compound & symmetry & theory & logarithmic average phonon frequency ω$_{log}$ [meV] & intrinsic London penetration depth [nm] & ξ$_0$ (clean limit) [nm] & Fermi-surface variation of the superconducting energy gap Δ [%] & product λ⟨ω²⟩ of EPC constant and mean square phonon frequency [meV²] \\
\hline
Zr2AgH2 & I4/mmm & GGA-PBEsol & 11.8 & 60 & 108 & 53 & 1155 \\